Calculated properties

Within r2SCAN+rVV10, Ba2CeZnSe5 (Cmc21) is found to have a Zn–Se nearest-neighbor distance of 2.38 Å, a Ce–Se nearest-neighbor distance of 2.77 Å and a Ba–Se nearest-neighbor distance of 3.18 Å.
IrPd3Al4 (R3) was studied in r²SCAN, where its Ir–Al nearest-neighbor distance equals 2.49 Å and its Pd–Al nearest-neighbor distance equals 2.55 Å.
Within r²SCAN, YCoGa (P-62m) is found to have a Co–Ga nearest-neighbor distance of 2.53 Å and an Y–Co nearest-neighbor distance of 2.83 Å.
CdP6N12H4 (Cmce) was studied in r²SCAN, where its N–H nearest-neighbor distance equals 1.02 Å, its P–N nearest-neighbor distance equals 1.59 Å and its Cd–N nearest-neighbor distance equals 2.38 Å.
Within r²SCAN, YGa2Bi (P4/mmm) is found to have a Ga–Bi nearest-neighbor distance of 3.17 Å and an Y–Ga nearest-neighbor distance of 3.17 Å.
Within r²SCAN, LiCd2GaO4 (I-4) is found to have a Ga–O nearest-neighbor distance of 1.86 Å, a Li–O nearest-neighbor distance of 1.99 Å and a Cd–O nearest-neighbor distance of 2.19 Å.
Within r²SCAN, Ag3Ga2Al6 (R-3m) is found to have an Ag–Al nearest-neighbor distance of 2.78 Å, a Ga–Al nearest-neighbor distance of 2.79 Å and a NN Al–Al separation of 2.80 Å.
Within r²SCAN, Pb5As3O9Cl (P63/m) is found to have an As–O nearest-neighbor distance of 1.75 Å, a Pb–O nearest-neighbor distance of 2.40 Å and a Pb–Cl nearest-neighbor distance of 3.14 Å.
Within r²SCAN, Ti4RhPd3 (P4/mmm) is found to have a Ti–Rh nearest-neighbor distance of 2.68 Å and a Ti–Pd nearest-neighbor distance of 2.77 Å.
Hf13S24 (P-1) was studied in r²SCAN, where its Hf–S nearest-neighbor distance equals 2.50 Å.
LiCrAs2O7 (C2) was studied in r2SCAN+U, where its As–O nearest-neighbor distance equals 1.65 Å, its Cr–O nearest-neighbor distance equals 1.95 Å and its Li–O nearest-neighbor distance equals 2.03 Å.
ScWB3 (Cmcm) was studied in r²SCAN, where its NN B–B separation equals 1.79 Å, its W–B nearest-neighbor distance equals 2.37 Å and its Sc–B nearest-neighbor distance equals 2.45 Å.